{"formula": "SnAg2SeS2", "sg": "Cmc2_1", "xc": "r2SCAN", "high-frequency dielectric constant ε∞ (r2SCAN)": 8.53}
{"formula": "PdLu8Ge3O20", "sg": "P1", "xc": "HSE06", "calculated minimum direct band gap [eV]": 2.26}
{"formula": "Mo3KSe3", "sg": "P6_3/m", "case": "(10-10) slab", "xc": "RPBE", "non-dissociative CO2 adsorption energy with the RPBE functional [eV]": -0.15}
{"formula": "GaBiSe3", "sg": "Ama2", "xc": "r2SCAN+rVV10", "net spin moment [μB per atom]": 0.0}
{"formula": "CaSn4Te5", "sg": "I4/mmm", "xc": "r2SCAN", "energy separation to the next band at the valence band maximum [eV]": 0.48}
{"formula": "CuGePS", "sg": "R3m", "xc": "HSE06", "calculated minimum direct band gap [eV]": 0.76, "calculated band gap in the presence of spin-orbit coupling [eV]": 0.63}
{"formula": "schafarzikite-type NiSb2O4", "xc": "r2SCAN+U", "calculated density [g/cm^3]": 5.75}
{"formula": "BaB2Se6", "sg": "Cmce", "case": "(001) surface", "xc": "r2SCAN+rVV10", "VBM depth below vacuum [eV]": 5.8}
{"formula": "Ga2Si2O7", "sg": "C2/c", "xc": "r2SCAN", "net spin moment [μB per atom]": 0.0}
{"formula": "β-trisilicon tetranitride", "case": "Be_i defect", "xc": "r2SCAN, against HSE06's band edges", "EC − ED [eV]": 1.33, "acceptor CTL w.r.t. VBM [eV]": 4.91, "deepest defect transition level, from the nearer of the VBM and CBM [eV]": 2.85}
{"formula": "Pt2Fe3", "sg": "I4/mmm", "case": "(107) slab", "xc": "r2SCAN", "surface energy σ [J m-2]": 2.1}
{"formula": "rock-salt BaS", "sg": "Fm-3m", "xc": "HSE06", "calculated Eg [eV]": 3.1, "experiment": "band gap 3.78 eV (rock salt, indirect)"}